Computed values

At the HISS level, Ba₂LaRuS₂O₄ [#139] (remark: not the ground state; doubtful: it includes the strain energy of another functional's geometry) shows an energy of mixing from Ba2LaRuO6 and Ba2LaRuS6 in the Fm-3m structure of 125.7 meV/atom.